DFT results

| compound | symmetry | theory | shear modulus of elasticity [GPa] | Young's modulus E [GPa] |
|---|---|---|---|---|
| Co1 Fe14 Ga1 | Cmmm, #65 | DFT (r2SCAN) | 78 | 204 |